With PBEsol on rescaled r2SCAN geometries, we obtain for a free-standing 0.22 nm thick (100) film of cobalt monosilicide in P2₁3 (4 atomic layers, both surfaces Co/Si-terminated and cleaved 0.87 Å above the next Co/Si layer) (remark: the relaxation wasn't fully converged; functionals differ widely on its moments) a maximum atomic magnetic moment of 0.56 Bohr magnetons, a min. on-site moment μ_min (negative if antiparallel to μ_max) of -0.02 Bohr magnetons and a net magnetic moment per 4-atom cell (sum of atomic moments) of 1.08 Bohr magnetons.
With RPBE on rescaled r2SCAN geometries, we obtain for a free-standing 0.41 nm thick (11-20) film of ruthenium in P6₃/mmc (3 monolayers) (remark: functionals differ widely on its moments) a maximum atomic magnetic moment of 0.00 Bohr magnetons.
With PBEsol on rescaled r2SCAN geometries, we obtain for a free-standing 0.59 nm diameter [100] nanowire of TiSi in Pnma (12 atoms per repeat, as Ti6Si6) (remark: partly reconstructed from the ideal cut) a maximum atomic magnetic moment of 0.70 Bohr magnetons, a min. on-site moment μ_min (negative if antiparallel to μ_max) of -0.66 Bohr magnetons and a net magnetic moment per 12-atom cell (sum of atomic moments) of 1.18 Bohr magnetons.
With DFT-r2SCAN, we obtain for a free-standing 1.11 nm thick (100) film of tungsten in Im3̄m (7 monolayers) (remark: the relaxation wasn't fully converged; magnetic here, unlike the bulk, perhaps spuriously; functionals differ widely on its moments) a maximum atomic magnetic moment of 0.43 Bohr magnetons, a min. on-site moment μ_min (negative if antiparallel to μ_max) of -0.08 Bohr magnetons and a net magnetic moment per 7-atom cell (sum of atomic moments) of 0.80 Bohr magnetons.
With DFT-r2SCAN, we obtain for a free-standing 0.44 nm diameter [100] nanowire of niobium arsenide in I4₁md (3-atom NbAs₂ repeat unit) (remark: magnetic here, unlike the bulk, perhaps spuriously) a maximum atomic magnetic moment of 0.94 Bohr magnetons, a min. on-site moment μ_min (negative if antiparallel to μ_max) of -0.09 Bohr magnetons and a net magnetic moment per 3-atom cell (sum of atomic moments) of 0.76 Bohr magnetons.
Calculations on cleavage on the (100) plane of iron in Im3̄m (fracture between adjacent planes of atoms initially 1.39 Å apart) with DFT-PBEsol yield a largest magnetic moment on any atom after rigid separation by 1.4 Å of 2.78 Bohr magnetons, a largest magnetic moment on any atom after rigid separation by 1.9 Å of 2.87 Bohr magnetons, a largest magnetic moment on any atom after rigid separation by 2.6 Å of 2.89 Bohr magnetons, a largest magnetic moment on any atom after rigid separation by 3.6 Å of 2.88 Bohr magnetons and a max. atomic magnetic moment (rigid cleavage, fully separated) of 2.87 Bohr magnetons.
Calculations on a free-standing 1.76 nm thick (111) film of Rh in Fm-3m (8 atomic layers) with RPBE on rescaled r2SCAN geometries (remark: the relaxation wasn't fully converged; functionals differ widely on its moments) yield a maximum atomic magnetic moment of 0.00 Bohr magnetons.
Calculations on a free-standing 1.2 nm diameter [100] nanowire of CoSi2 in Fm-3m (48 atoms per repeat, as Co16Si32) with DFT-r2SCAN (remark: magnetic here, unlike the bulk, perhaps spuriously; functionals differ widely on its moments; its moments gain little, and may vanish with more k-points) yield a maximum atomic magnetic moment of 1.06 Bohr magnetons, a min. on-site moment μ_min (negative if antiparallel to μ_max) of -0.13 Bohr magnetons and a net magnetic moment per 48-atom cell (sum of atomic moments) of 3.73 Bohr magnetons.
With PBEsol on rescaled r2SCAN geometries, we obtain for a free-standing 0.51 nm thick (10-10) film of tungsten carbide in P6̄m2 (4 atomic layers thick, inequivalent surfaces, C termination on top) (remark: functionals differ widely on its moments) a maximum atomic magnetic moment of 0.06 Bohr magnetons, a min. on-site moment μ_min (negative if antiparallel to μ_max) of 0.00 Bohr magnetons and a net magnetic moment per 4-atom cell (sum of atomic moments) of 0.09 Bohr magnetons.
Calculations on a free-standing 0.69 nm thick (111) film of titanium aluminide in P4/mmm (slab of 3 atomic layers, Miller indices based on the 4-atom cell) with PBEsol on rescaled r2SCAN geometries (remark: functionals differ widely on its moments; another spin state competes) yield a maximum atomic magnetic moment of 0.11 Bohr magnetons, a min. on-site moment μ_min (negative if antiparallel to μ_max) of 0.00 Bohr magnetons and a net magnetic moment per 6-atom cell (sum of atomic moments) of 0.25 Bohr magnetons.
Calculations on a free-standing 0.55 nm diameter [10-10] nanowire of Os in P63/mmc (8 atoms per repeat) with PBEsol on rescaled r2SCAN geometries (remark: functionals differ widely on its moments; its moments gain little, and may vanish with more k-points) yield a maximum atomic magnetic moment of 0.00 Bohr magnetons.
Calculations on a free-standing 1.71 nm thick (001) film of tantalum phosphide in I4₁md (12 atomic layers thick, inequivalent surfaces, Ta termination on top) with RPBE on rescaled r2SCAN geometries (remark: functionals differ widely on its moments) yield a maximum atomic magnetic moment of 0.49 Bohr magnetons, a min. on-site moment μ_min (negative if antiparallel to μ_max) of -0.02 Bohr magnetons and a net magnetic moment per 12-atom cell (sum of atomic moments) of 0.49 Bohr magnetons.